| Formula | Space group | System | Functional | Remark | Result |
|---|---|---|---|---|---|
| Mn$_{2}$NH | R$\bar{3}$m | $\mathrm{V_{H}}$ (q = 0), supercell size: 28 atoms | DFT (PBE) | - | density of states within about 0.4 eV of the Fermi level 0.574 states/eV per atom; spin polarisation near the Fermi level -7.75 %; net spin moment of the cell 26 μB; largest spin moment on one atom 1.744 μB |
| fcc silver | - | neutral interstitial H atom, 27-atom cell | DFT-LDA | doubtful: the k-mesh, or the interpolation on it, may be too coarse | density of states within about 0.4 eV of the Fermi level 0.256 states/eV per atom |
| S$_{3}$Sn$_{2}$Te | P3m1 | - | rev-vdW-DF2 | - | density of states within about 0.4 eV of the Fermi level 0.266 states/eV per atom |
| C15 CaAl2 | Fd-3m | Pb substituting for Al, 1 in 16 | DFT (PBE) | - | density of states within about 0.4 eV of the Fermi level 0.489 states/eV per atom |
| MoN$_{2}$Zr | P-6 | Pb-for-Zr substitution (3-fold site), 11.1% Pb | vdW-DF-C09 | - | density of states within about 0.4 eV of the Fermi level 0.290 states/eV per atom |
| O$_{4}$TiV | Pmc2$_{1}$ | - | LAK | - | density of states within about 0.4 eV of the Fermi level 0.116 states/eV per atom; spin polarisation near the Fermi level 98.86 %; largest spin moment on one atom 1.054 μB |
| PtNiGe | Pmmn | - | DFT (PBE) | - | density of states within about 0.4 eV of the Fermi level 0.504 states/eV per atom |
| C$_{6}$Nb$_{3}$Si$_{2}$Zr | P3m1 | N-for-C substitution (site 5 of 6), 4.17% N | rSCAN | - | density of states within about 0.4 eV of the Fermi level 0.263 states/eV per atom |